We ran RPBE//rev-vdW-DF2 on the ring-opening step cyclo[CCHCHCHCCHCHCH]* -> CHCHCCHCHCHCCH* on the Rh(100) surface and found that its activation barrier from the adsorbed reactant is 0.77 eV. When the reaction Ru(dmpd)2* → Ru(dmpd)* + dmpd* on Ru(0001) precovered with 3.8 NH per nm² (1.59 nm² cell, dmpd: 2,4-dimethylpentadienyl) is calculated with rev-vdW-DF2 (remark: this method missed its lab check on clean surfaces' barriers; the path may rise further; only an estimate, as no saddle converged), the activation barrier from the adsorbed reactant is 0.39 eV.